Simulation summary

MoO2Cl2* + B* → MoO2Cl* + BCl* on Mo(321) (16.2 B/nm² precoverage) (slab cell with a surface area of 1.11 nm²) was studied in RPBE//rev-vdW-DF2 (remark: it may split as it lands; the barrier may be far too high, as the path may not begin at the reactant's lowest pose; the surface itself rearranges; the layer rearranges into a higher form than its reference, and a lower one may exist; the search may have missed a lower arrangement of the layer), where its barrier height from the separately adsorbed reactants equals 1.37 eV.